Within HSE06, C₁₉H₂₀INO₃ [P1] is found to have a calculated Eg of 2.0 eV.
YBiOS₂ [P4/nmm] was studied in HSE06, where its calculated Eg equals 1.1 eV.
Within HSE06, ScGaO₃ [Pnma] is found to have a calculated Eg of 6.2 eV.
Within r2SCAN+rVV10, C₁₂H₁₀Cl₂HgN₄ [P-1] is found to have a calculated Eg of 3.4 eV.
Within HSE06, C10H10N4O [Cc] is found to have a calculated Eg of 3.3 eV.
Zr₂TiC₃ [P-3m1] was studied in r2SCAN, where its calculated Eg equals 0.0 eV.
Within r2SCAN+U, Na₂Ni(SO₄)₂·4H₂O [P2₁/c] is found to have a calculated Eg of 4.8 eV.
Within HSE06, Na4(O2)3 [Cc] is found to have a calculated Eg of 0.2 eV.
Within HSE06, Na5MnZr2F15 [Cmcm] is found to have a calculated Eg of 5.5 eV.
Within r2SCAN, Cs₂RbKF₄ [P2/m] is found to have a calculated Eg of 6.3 eV.
Within HSE06, RbNiP [P4/nmm] is found to have a calculated Eg of 0.0 eV.
Within HSE06, Cs₃TmAc₂Se₆ [C2/m] (remark: 4f levels left out) is found to have a calculated Eg of 3.0 eV.
La12SnGe4S28 [P1] was studied in HSE06, where its calculated Eg equals 2.4 eV.
Within HSE06, AcHIBr [R3m] is found to have a calculated Eg of 4.7 eV.
CaFeV(P2O7)2 [P1] was studied in HSE06, where its calculated Eg equals 2.4 eV.
Within HSE06, C₁₂H₁₃CuN₃O₈ [P-1] is found to have a calculated Eg of 3.6 eV.